PBEsol run on ScNi₄Sb (F4̄3m, no. 216) finished: min. optical phonon freq. at Γ (imag. as negative) = -42.63 cm⁻¹
PBEsol run on Ba₂CoZnO₂Se₂ (P3m1, no. 156), in the unit cell of Sr₂CoZnO₂Se₂ finished: min. optical phonon freq. at Γ (imag. as negative) = 61.43 cm⁻¹
r²SCAN+rVV10 run on r-boron nitride (R3m, no. 160) finished: min. optical phonon freq. at Γ (imag. as negative) = 761.8 cm⁻¹, isotropic average of the lattice thermal conductivity tensor at room temperature in the absence of isotopic disorder = 327.9 W/m·K
PBEsol run on MgPb₅ (P6̄2m, no. 189) finished: min. optical phonon freq. at Γ (imag. as negative) = 25.50 cm⁻¹
r2SCAN run on CsTcF₆ (Fm3̄m, no. 225) finished: min. optical phonon freq. at Γ (imag. as negative) = -28.79 cm⁻¹
r2SCAN run on Cs₃RbCu₂P₂ (Pm, no. 6) finished: min. optical phonon freq. at Γ (imag. as negative) = 35.05 cm⁻¹
PBEsol run on alpha-GeTe (R3m), +1% uniaxial strain along [1-100] finished: min. optical phonon freq. at Γ (imag. as negative) = 62.09 cm⁻¹
r2SCAN run on tin(IV) selenide (Pa3̄, no. 205) finished: min. optical phonon freq. at Γ (imag. as negative) = -41.70 cm⁻¹
HSE06 run on orthorhombic ruthenium diboride, [001], [100] shear strain component = +1.5% finished: min. optical phonon freq. at Γ (imag. as negative) = 152.6 cm⁻¹
PET-MAD-S 1.6 (machine-learned potential) run on Ga₃N₂As (P3m1, no. 156), biaxially strained by +2% in the (101̄0) plane finished: min. optical phonon freq. at Γ (imag. as negative) = 41.80 cm⁻¹
PBEsol run on NaCa₃Zn₂ (P4mm, no. 99), in the unit cell of SrCa₃Zn₂ finished: min. optical phonon freq. at Γ (imag. as negative) = 44.32 cm⁻¹
PET-OMat-S+D3(BJ) (machine-learned potential) run on zinc-blende GaAs (F-43m), +3.6% uniaxial strain along [111] finished: min. optical phonon freq. at Γ (imag. as negative) = 248.5 cm⁻¹
LDA run on ScGa₂ (P6/mmm, no. 191) finished: min. optical phonon freq. at Γ (imag. as negative) = 56.58 cm⁻¹
r2SCAN run on RbIrS₂ (R3̄m, no. 166) finished: min. optical phonon freq. at Γ (imag. as negative) = 78.43 cm⁻¹, isotropic average of the lattice thermal conductivity tensor at room temperature = 11.42 W/m·K, in-plane (⊥ c) lattice thermal conductivity at room temperature = 15.17 W/m·K, c-axis κ_lat at room temperature = 3.913 W/m·K, isotropic average of the lattice thermal conductivity tensor at room temperature in the absence of isotopic disorder = 11.71 W/m·K
r²SCAN+D3(BJ)-ATM run on double perovskite barium indium tantalate finished: min. optical phonon freq. at Γ (imag. as negative) = 67.36 cm⁻¹, direction-averaged optical dielectric constant = 4.344, polarization-averaged long-wavelength refractive index = 2.084, birefringence n∥ − n⊥ relative to the optic axis = 0.000
PET-MAD-S 1.6 (machine-learned potential) run on BaMgPt₂In (I4̄m2, no. 119) finished: min. optical phonon freq. at Γ (imag. as negative) = 82.93 cm⁻¹
r2SCAN run on diplatinum silicide (Fm3̄m, no. 225) finished: min. optical phonon freq. at Γ (imag. as negative) = 162.2 cm⁻¹
HSE06 run on PdNi₂Ga (P4/mmm, no. 123), +1.6% (110) biaxial strain, out-of-plane dimension fixed (remark: doubtful: it relaxed to a cell whose proportions differ from the given one's by over 8%) finished: min. optical phonon freq. at Γ (imag. as negative) = 100.7 cm⁻¹
MACE-MPA-0 (machine-learned potential) run on Pb₂GeSn (Pmm2, no. 25) finished: min. optical phonon freq. at Γ (imag. as negative) = 16.93 cm⁻¹
HSE06 run on ZrAuCuZn (F-43m) finished: min. optical phonon freq. at Γ (imag. as negative) = 102.9 cm⁻¹
PET-OMat-S (machine-learned potential) run on CrTiWN₃ (P3m1, no. 156) finished: min. optical phonon freq. at Γ (imag. as negative) = 106.0 cm⁻¹
PBEsol run on PdGaSn (F4̄3m, no. 216), in the unit cell of PdAlSn finished: min. optical phonon freq. at Γ (imag. as negative) = 139.6 cm⁻¹
PBEsol run on BaAuO₂ (P6₃/mmc, no. 194) finished: min. optical phonon freq. at Γ (imag. as negative) = 27.18 cm⁻¹
HSE12 run on BaNi₂P₂ (I4/mmm, no. 139), biaxially strained by +3.6% in the (001) plane finished: min. optical phonon freq. at Γ (imag. as negative) = -76.67 cm⁻¹